DFT results

Crystal & Space group & Case & Theory & Largest local spin magnetic moment μ$_{spin}$ [μB] \\
\hline
(110) tetragonal TaNbMoMn surface & No. 99 & thickness t = 6.6 Å & r2SCAN & 3.456 \\